Calculated properties

Q: What does r²SCAN+rVV10, averaged at 300 K give for Zn3BeO4 (space group I-42m)?
A: The mean hole mass is 1.68 mₑ.

Q: What does r²SCAN, averaged at 300 K, over all directions give for CuSCN (copper(I) thiocyanate) (space group P63mc, hexagonal)?
A: The mean hole mass is 1.06 mₑ.

Task: estimate the r²SCAN+rVV10, without spin-orbit coupling, averaged at 300 K, over all directions result for chalcopyrite silver aluminum telluride.
Answer: mean hole mass 0.57 mₑ

Task: estimate the r²SCAN, averaged at 300 K, over all directions result for copper gold gallium oxide (CuAuGa2O4) (space group P-6m2, hexagonal).
Answer: mean hole mass 0.73 mₑ